{"formula": "In3Ga4NAs6", "sg": "No. 8", "xc": "PBEsol", "lowest zone-centre optic mode frequency (negative when imaginary) [cm⁻¹]": 44.18}
{"formula": "Ag2Au", "sg": "No. 71", "xc": "PET-OMat-S (machine-learned potential)", "volume [Å³ per atom]": 17.8}
{"formula": "Sr3P2 (tristrontium diphosphide)", "sg": "No. 12", "xc": "PET-OMat-S (machine-learned potential)", "volume [Å³ per atom]": 32.9}
{"formula": "Ga2AlBN4", "sg": "No. 111", "xc": "PBEsol", "formation energy per atom [eV atom⁻¹]": -0.84}
{"formula": "Hf2ZrN", "sg": "No. 65", "xc": "r2SCAN", "volume [Å³ per atom]": 17.6}
{"formula": "RhZn2Ga", "sg": "No. 194", "xc": "r2SCAN", "formation energy per atom [eV atom⁻¹]": -0.37}
{"formula": "Ba3Ti2S6", "sg": "No. 139", "xc": "PBEsol", "volume [Å³ per atom]": 24.6}
{"formula": "TiGa", "sg": "No. 63", "xc": "HSE06", "density of electronic states g(E) within roughly 0.2 eV on either side of the Fermi level [states/eV per atom]": 0.525, "mean Fermi velocity ⟨vF⟩ [10⁵ m/s]": 5.364, "ΔE relative to P4/mmm [meV/atom]": 54.96}
{"formula": "ordered Mg0.5Cd0.5Se0.25S0.75", "sg": "No. 1", "xc": "r2SCAN", "remark": "doubtful", "mh* (harmonic average over directions) [m_0]": 0.673}
{"formula": "Cu2Ga4As2SeS3", "sg": "C2", "xc": "r²SCAN+D3(BJ)", "effective mass of electrons [m_0]": 0.10}
{"formula": "cubic cadmium peroxide", "sg": "No. 205", "xc": "HSE06", "formation energy per atom [eV atom⁻¹]": -0.52}
{"formula": "BeMgSn2Sb4", "sg": "No. 121", "xc": "HSE06", "remark": "doubtful: the gap is so narrow that the bands may be inverted", "mh* (harmonic average over directions) [m_0]": 0.111}
{"formula": "ordered MoAs1.75P0.25", "sg": "No. 156", "xc": "SCAN", "calculated bandgap energy [eV]": 0.00}
{"formula": "ordered In0.25Ga0.75Te0.75S0.25", "sg": "No. 156", "case": "at 2 GPa", "xc": "rVV10", "remark": "doubtful: the gap is so narrow that the bands may be crossed or inverted", "calculated bandgap energy [eV]": 0.11}
{"formula": "CoBiS", "sg": "No. 31", "case": "+0.75% biaxial strain in the (010) plane", "xc": "r2SCAN", "volume [Å³ per atom]": 18.4}
{"formula": "Hg2Mg4SeTe5", "sg": "No. 156", "xc": "MACE-MPA-0 (machine-learned potential)", "second-order elastic constant C44 [GPa]": 11.49, "VRH Poisson's ratio": 0.330, "longitudinal sound velocity vl (polycrystalline) [km s⁻¹]": 3.247, "isotropic aggregate VS [km s⁻¹]": 1.636, "Debye characteristic temperature from elastic data [K]": 167.7}
{"formula": "TiW2", "sg": "No. 227", "xc": "r²SCAN+rVV10", "density of electronic states g(E) within roughly 0.2 eV on either side of the Fermi level [states/eV per atom]": 0.386, "direction-averaged Drude plasma frequency [eV]": 4.705, "direction-averaged resistivity scaling figure of merit (ρ0λ) [10⁻¹⁶ Ω m²]": 15.62, "ΔE relative to P-3m1 [meV/atom]": 116.0}
{"formula": "NaCdPO4 (sodium cadmium orthophosphate)", "sg": "No. 82", "xc": "LDA", "formation energy per atom [eV atom⁻¹]": -2.18}
{"formula": "CsKSn2O3", "sg": "No. 5", "xc": "r2SCAN", "volume [Å³ per atom]": 24.0}
{"formula": "Ru3Al2Si", "sg": "Cmmm", "xc": "LDA", "density of electronic states g(E) within roughly 0.2 eV on either side of the Fermi level [states/eV per atom]": 0.585}
{"formula": "NbVC", "sg": "P4/nmm", "xc": "WC", "remark": "doubtful: it includes the strain energy of another functional's geometry", "formation energy per atom [eV atom⁻¹]": -0.53}
{"formula": "Sc3GaAl2N6", "sg": "P-3m1", "xc": "r2SCAN", "calculated bandgap energy [eV]": 1.40}
{"formula": "ordered SnS0.5Se0.5Te", "sg": "No. 156", "case": "-1% biaxial strain in the (0001) plane", "xc": "r²SCAN+D3(BJ)", "lattice strain perpendicular to the (0001) planes [%]": 1.167}
{"formula": "Cd3Sn3Se5Te", "sg": "No. 156", "case": "on the lattice of Cd3Zn3Se5Te", "xc": "HSE06", "calculated bandgap energy [eV]": 0.00}
{"formula": "RbKAg2Te2", "sg": "P-3m1", "xc": "optB88-vdW", "effective mass of electrons [m_0]": 0.08}
{"formula": "ZnNiCu", "sg": "No. 74", "case": "on the lattice of MgNiCu", "xc": "r2SCAN", "mean nearest-neighbour (NN) spacing [Å]": 2.532, "mean bond length between the Zn site and its 16 nearest neighbours [Å]": 2.872}
{"formula": "AuAgIn2", "sg": "Pm", "xc": "N12", "density of electronic states g(E) within roughly 0.2 eV on either side of the Fermi level [states/eV per atom]": 0.283, "mean Fermi velocity ⟨vF⟩ [10⁵ m/s]": 10.76}
{"formula": "TaNb2CN2", "sg": "No. 38", "xc": "r2SCAN", "length of lattice vector a [Å]": 2.862, "cell length b [Å]": 8.940, "cell parameter along the c axis [Å]": 5.171, "crystal density [g cm⁻³]": 10.21, "mean nearest-neighbour (NN) spacing [Å]": 2.229}
{"formula": "PdRhIn2", "sg": "Fm-3m", "xc": "PET-OMAD-S (machine-learned potential)", "second-order elastic constant C11 [GPa]": 140.8, "second-order elastic constant C12 [GPa]": 147.1, "second-order elastic constant C44 [GPa]": 69.12}
{"formula": "Hg3Cu", "sg": "I4/mmm", "xc": "r²SCAN+SOC", "formation energy per atom [eV atom⁻¹]": 0.22}
{"formula": "La3AuCu2", "sg": "No. 123", "xc": "HSE06", "lowest zone-centre optic mode frequency (negative when imaginary) [cm⁻¹]": 41.66}
{"formula": "ordered Mg1.5Zn0.5GeO4", "sg": "No. 164", "case": "on the lattice of Mg3ZnSi2O8", "xc": "HSE06", "calculated bandgap energy [eV]": 5.10}